Calculated properties

According to HSE, Sn6HfBa7O21 (P4/mmm, No. 123) has a magnetization M of 0.00 μ_B/atom.
At the r²SCAN level, BeZnSe2 (I-42d, No. 122) shows a magnetization M of 0.00 μ_B/atom.
At the r²SCAN level, KLuMgCN2F4 (Pnma, No. 62) shows a magnetization M of 0.00 μ_B/atom.
At the r²SCAN level, SnInAgS4 (Imma, No. 74) shows a magnetization M of 0.00 μ_B/atom.
At the GGA-PBEsol level, PtCaSr (Pnma, No. 62) shows a magnetization M of 0.00 μ_B/atom.
At the r²SCAN level, CsRu2Sb2 (I4/mmm) shows a magnetization M of 0.00 μ_B/atom.
According to r²SCAN, AuCuMn3 (I4mm, No. 107) has a magnetization M of 0.00 μ_B/atom.
At the r²SCAN level, Sn2NiNb4Si (I4/mcm, No. 140) (remark: the magnetic order is undecided) shows a magnetization M of 0.04 μ_B/atom.